Calculated properties

Cu6Th3Ba3Sb8 (space group R3, No. 146) (temperature: 300, bands: hse06, carriers: holes, doping: 19) was studied in perturbation theory (r²SCAN), where its ε_inf specified in the AMSET settings equals 22.0. ThBaP2 (space group R-3m, No. 166) (temperature: 600, bands: hse06, carriers: electrons, doping: 19) was studied in perturbation theory (r²SCAN), where its ε_inf specified in the AMSET settings equals 11.1.